Simulation summary

ZrVN (P4/nmm), face: (0 0 1), rich: N / r2SCAN / γ_(001) (most stable termination, N-rich limit) 1.35 J/m² / Φ of the (001) surface (lowest-energy termination, N-rich limit) 1.82 eV